Calculated properties

Formula, Symmetry, Method, Result
orthorhombic Rb2GeAs2, #72, r2SCAN+rVV10, electron mass (along c) 0.51 m_e; electron mass (along a) 2.5 m_e; electron mass (along b) 9.2 m_e
cubic LaMgCuAu, #216, DFT-r2SCAN, states at Fermi level with spin-orbit coupling 0.85 per eV per atom
rhombohedral Ca3Au4Sn, #166, DFT-r2SCAN, mean Bader basin volume (Ca) 13.1 Å³; mean Bader basin volume (Au) 29.3 Å³; mean Bader basin volume (Sn) 24.2 Å³
TlGeI2Br, I4cm, r2SCAN+rVV10, field gradient Vzz (Tl) -11.1 ×10²¹ V/m²; field gradient's asymmetry (Tl) 0.03; field gradient Vzz (Ge) -3.25 ×10²¹ V/m²; field gradient's asymmetry (Ge) 0.00; quadrupole coupling size (Ge) 15.4 MHz; highest NQR line (Ge) 2.57 MHz